MACE-MPA-0 (machine-learned potential) gives IrAgO3 (Fd-3m) a mean atomic volume of 13.0 Å3/atom.
PET-MAD-S 1.6 (machine-learned potential) predicts that Ta3VO10 (Pm) has a mean atomic volume of 13.4 Å3/atom.